## BaIn₂Sn₈ (C2/m)
DFT (r2SCAN) results
reflectance (450 nm): 71 %
reflectance (550 nm): 72 %
reflectance (633 nm): 72 %
reflectance (650 nm): 72 %

## Mg₃ZrRh₄ (P4/mmm)
DFT (r2SCAN) results
reflectance (450 nm): 52 %
reflectance (550 nm): 56 %
reflectance (633 nm): 57 %
reflectance (650 nm): 57 %

## LaPdSb₂ (P4/nmm)
r²SCAN+rVV10 results
reflectance (450 nm): 40 %
reflectance (550 nm): 44 %
reflectance (633 nm): 45 %
reflectance (650 nm): 48 %

## Co₃PdSb₈ (P2/m)
DFT (r2SCAN) results
reflectance (450 nm): 56 %
reflectance (550 nm): 54 %
reflectance (633 nm): 52 %
reflectance (650 nm): 52 %